First-principles data

LDA on r²SCAN+rVV10 geometries gives a free-standing (100) film of 6 cation layers cut from body-centred tetragonal (P42/mnm) GaN (indexed on a 5.5 × 5.5 × 3.2 Å cell, 2×1 cell, with 4 H2O taken up on each face per 35 Å² cell) (remark: not checked against measurements) a total energy referenced to the bulk P63mc wurtzite crystal and isolated H2O molecules (T = 0 K) of -201.5 meV per cation and an energy of the crystal that it was cut from relative to the bulk wurtzite (P63mc) phase of 124.9 meV per cation.